| compound | space group | system | functional | result |
|---|---|---|---|---|
| InLiRb2F6 | Fm-3m | Ca on the Rb site (Ca_Rb), 1 in 8 | DFT (PBEsol) | substitution energy -0.23 eV |
| RuCoSc2C4 | P-4m2 | - | r²SCAN+rVV10 | calculated band gap 0.00 eV |
| Bi2Ba2O2Te3(010) surface | C2/m | 6.5 Å film | DFT (r2SCAN) | mean distance to the nearest neighbour 2.516 Å; distance between the film's outermost nuclei 4.564 Å; shortest distance between two atoms 2.041 Å |
| KOsOCl4 | C2/m | sheet, 2 layers | rVV10 | work function 6.93 eV |